Simulation summary

| Compound | Case | Theory | Remark | Result |
|---|---|---|---|---|
| bare Ru(0001) | (cyclopentadienyl)tris(dimethylamido)hafnium adsorbed on a full inhibitor layer of hexafluoroacetylacetone (enol) (bound by Hhfac → C5HO2F6* + ½ H2; 2.5 per nm²), less one molecule per cell,, 1.57 nm² cell | transition-state theory on rev-vdW-DF2//r²SCAN+rVV10 | not checked against measurements; with estimated vibrations | Arrhenius activation energy of molecular desorption (250 °C) 2.23 eV; log10 of the rate constant of molecular desorption in s⁻¹ (150 °C) -2.7; log10 of the rate constant of molecular desorption in s⁻¹ (250 °C) 2.4; log10 of the rate constant of molecular desorption in s⁻¹ (350 °C) 5.8 |
| amorphous Al2O3 with 7.2 OH per nm² | Mo(CO)6 adsorbed on a full inhibitor layer of CF3COOH (bound by CF3COOH + OH* → C2O2F3* + H2O; 3.6 per nm²), 1.11 nm² cell | transition-state theory on optB88-vdW//r²SCAN+rVV10 | not checked against measurements; one patch of a glass that a learned potential made; the slab has a lower form; with estimated vibrations | Arrhenius activation energy of molecular desorption (250 °C) 0.68 eV; log10 of the rate constant of molecular desorption in s⁻¹ (150 °C) 8.3; log10 of the rate constant of molecular desorption in s⁻¹ (250 °C) 9.9; log10 of the rate constant of molecular desorption in s⁻¹ (350 °C) 10.9 |
| amorphous HfO2 with 6.7 OH per nm² | bis(ethylcyclopentadienyl)ruthenium adsorbed on a full inhibitor layer of acetic acid (bound by AcOH + OH* → C2H3O2* + H2O; 6.7 per nm²), less one molecule per cell,, 1.19 nm² cell | transition-state theory on ωB97M-V//r²SCAN+rVV10 | not checked against measurements; one patch of a glass that a learned potential made; with estimated vibrations | Arrhenius activation energy of molecular desorption (250 °C) 0.66 eV; log10 of the rate constant of molecular desorption in s⁻¹ (150 °C) 10.4; log10 of the rate constant of molecular desorption in s⁻¹ (250 °C) 11.9; log10 of the rate constant of molecular desorption in s⁻¹ (350 °C) 12.9 |
| amorphous WO3, OH coverage 4.1 nm⁻² (native WOx model) | tetrakis(dimethylamido)hafnium adsorbed on a full inhibitor layer of acetic acid (bound by AcOH + OH* → C2H3O2* + H2O; 3.4 per nm²), less one molecule per cell,, 1.46 nm² of surface per supercell | transition-state theory on optB88-vdW//r²SCAN+rVV10 | not checked against measurements; one patch of a glass that a learned potential made; with estimated vibrations | Arrhenius activation energy of molecular desorption (250 °C) 1.61 eV; log10 of the rate constant of molecular desorption in s⁻¹ (150 °C) 3.3; log10 of the rate constant of molecular desorption in s⁻¹ (250 °C) 6.9; log10 of the rate constant of molecular desorption in s⁻¹ (350 °C) 9.4 |
| W(110) (clean surface) | Mo(C6H6)2 adsorbed on a full inhibitor layer of butanethiol (bound by BuSH → C4H9* + S* + ½ H2; 2.7 per nm²), 1.48 nm² of surface per supercell | transition-state theory on r²SCAN+rVV10 | not checked against measurements; a structure isn't fully relaxed; with estimated vibrations | Arrhenius activation energy of molecular desorption (250 °C) 0.68 eV; log10 of the prefactor of molecular desorption in s⁻¹ (250 °C) 16.4; log10 of the rate constant of molecular desorption in s⁻¹ (150 °C) 8.3; log10 of the rate constant of molecular desorption in s⁻¹ (250 °C) 9.9; log10 of the rate constant of molecular desorption in s⁻¹ (350 °C) 10.9 |
| amorphous Si3N4 with surface densities of 4.3 NH2 and 4.3 NH per nm² | Mo(CO)6 adsorbed on a full inhibitor layer of HCOOH (bound by HCOOH + NH2* → CHO2* + NH3; 4.3 per nm²), less one molecule per cell,, 1.16 nm² of surface per supercell | transition-state theory on optB88-vdW//r²SCAN+rVV10 | not checked against measurements; one patch of a glass that a learned potential made; the slab has a lower form; with estimated vibrations | Arrhenius activation energy of molecular desorption (250 °C) 0.66 eV; log10 of the rate constant of molecular desorption in s⁻¹ (150 °C) 8.6; log10 of the rate constant of molecular desorption in s⁻¹ (250 °C) 10.1; log10 of the rate constant of molecular desorption in s⁻¹ (350 °C) 11.1 |
| a-SiO2 slab with 4.1 surface OH per nm² | diethyl disulfide adsorbed, 1.45 nm² of surface per supercell | transition-state theory on ωB97M-V//r²SCAN+rVV10 | not checked against measurements; one patch of a glass that a learned potential made; the slab has a lower form | Arrhenius activation energy of molecular desorption (250 °C) 0.94 eV; log10 of the rate constant of molecular desorption in s⁻¹ (150 °C) 5.7; log10 of the rate constant of molecular desorption in s⁻¹ (250 °C) 7.9; log10 of the rate constant of molecular desorption in s⁻¹ (350 °C) 9.3; log10 of the rate constant of molecular desorption in s⁻¹ (450 °C) 10.3 |
| bare TiN(100) | TiCl4 adsorbed, 1.16 nm² cell | transition-state theory on optB88-vdW//r²SCAN+rVV10 | not checked against measurements | Arrhenius activation energy of molecular desorption (250 °C) 3.90 eV; log10 of the rate constant of molecular desorption in s⁻¹ (150 °C) -27.9; log10 of the rate constant of molecular desorption in s⁻¹ (250 °C) -19.0; log10 of the rate constant of molecular desorption in s⁻¹ (350 °C) -13.0; log10 of the rate constant of molecular desorption in s⁻¹ (450 °C) -8.7 |
| bare Cu(111) | tetrakis(dimethylamido)hafnium adsorbed on a full inhibitor layer of HCOOH (bound by HCOOH → CHO2* + ½ H2; 6.7 per nm²), less one molecule per cell,, 1.48 nm² cell | transition-state theory on r²SCAN+rVV10 | not checked against measurements; the inhibitors move aside, over an unknown barrier; with estimated vibrations | Arrhenius activation energy of molecular desorption (250 °C) 1.33 eV; log10 of the prefactor of molecular desorption in s⁻¹ (250 °C) 22.3; log10 of the rate constant of molecular desorption in s⁻¹ (150 °C) 6.5; log10 of the rate constant of molecular desorption in s⁻¹ (250 °C) 9.5; log10 of the rate constant of molecular desorption in s⁻¹ (350 °C) 11.6 |
| hydroxylated m-ZrO2(-111), bridging OH coverage 4.5 nm⁻² | tetrakis(dimethylamido)hafnium adsorbed, 1.33 nm² of surface per supercell | transition-state theory on rev-vdW-DF2//r²SCAN+rVV10 | not checked against measurements; includes a rearrangement of the surface | Arrhenius activation energy of molecular desorption (250 °C) 2.20 eV; log10 of the rate constant of molecular desorption in s⁻¹ (150 °C) -1.0; log10 of the rate constant of molecular desorption in s⁻¹ (250 °C) 4.0; log10 of the rate constant of molecular desorption in s⁻¹ (350 °C) 7.4; log10 of the rate constant of molecular desorption in s⁻¹ (450 °C) 9.9 |
| bare Mo(110) | bis(ethylcyclopentadienyl)ruthenium adsorbed on a full inhibitor layer of bis(dimethylamino)dimethylsilane (bound by SiMe2(NMe2)2 → SiC6H17N2* + ½ H2; 2.0 per nm²), 1.54 nm² cell | transition-state theory on r²SCAN+rVV10 | not checked against measurements; with estimated vibrations | Arrhenius activation energy of molecular desorption (250 °C) 0.68 eV; log10 of the prefactor of molecular desorption in s⁻¹ (250 °C) 18.2; log10 of the rate constant of molecular desorption in s⁻¹ (150 °C) 10.2; log10 of the rate constant of molecular desorption in s⁻¹ (250 °C) 11.7; log10 of the rate constant of molecular desorption in s⁻¹ (350 °C) 12.8 |
| Pt(111) (clean surface) | HfCl4 adsorbed on a full inhibitor layer of ethanol (bound by EtOH → C2H5O* + ½ H2; 4.2 per nm²), less one molecule per cell,, 1.67 nm² of surface per supercell | transition-state theory on rev-vdW-DF2//r²SCAN+rVV10 | not checked against measurements; with estimated vibrations | Arrhenius activation energy of molecular desorption (250 °C) 1.37 eV; log10 of the rate constant of molecular desorption in s⁻¹ (150 °C) 0.8; log10 of the rate constant of molecular desorption in s⁻¹ (250 °C) 4.0; log10 of the rate constant of molecular desorption in s⁻¹ (350 °C) 6.1 |
| amorphous Ta2O5 with 4.7 OH per nm², carrying the product of O-H* + Ru(dmbd)(CO)3 → O-Ru(CO)3(dmbd·H)* | H2 adsorbed, 1.27 nm² of surface per supercell | transition-state theory on optB88-vdW//r²SCAN+rVV10 | not checked against measurements; one patch of a glass that a learned potential made; the precursor's own reaction is doubtful; the slab has a lower form | Arrhenius activation energy of molecular desorption (250 °C) 0.06 eV; log10 of the rate constant of molecular desorption in s⁻¹ (150 °C) 11.9; log10 of the rate constant of molecular desorption in s⁻¹ (250 °C) 12.0; log10 of the rate constant of molecular desorption in s⁻¹ (350 °C) 12.1; log10 of the rate constant of molecular desorption in s⁻¹ (450 °C) 12.2 |
| native copper oxide modeled as Cu2O(100) with 5.6 bridging OH nm⁻² | HfI4 adsorbed, 1.43 nm² of surface per supercell | transition-state theory on rev-vdW-DF2//r²SCAN+rVV10 | not checked against measurements; includes a rearrangement of the surface | Arrhenius activation energy of molecular desorption (250 °C) 1.48 eV; log10 of the rate constant of molecular desorption in s⁻¹ (150 °C) 0.2; log10 of the rate constant of molecular desorption in s⁻¹ (250 °C) 3.6; log10 of the rate constant of molecular desorption in s⁻¹ (350 °C) 5.9; log10 of the rate constant of molecular desorption in s⁻¹ (450 °C) 7.5 |